{"formula": "β-Si3N4(0001) with NH2 and NH coverages of 6.0 and 6.0 nm⁻²", "case": "etch step (*N)2(*NH)SiF + H2O(g) → (*N)2SiF(OH)···*NH2 (H2O adding across the Si-N back bond (to *NH); biaxially strained by +4%), in-plane cell area of 1.62 nm²", "xc": "r2SCAN+rVV10", "Si-O distance at the transition state (a bond that the reaction forms) [Å]": 1.91, "N-H distance at the transition state (a bond that the reaction forms) [Å]": 1.31, "scissile O–H bond length in the transition structure [Å]": 1.16, "TS imaginary frequency (lower bound) [1/cm]": 985}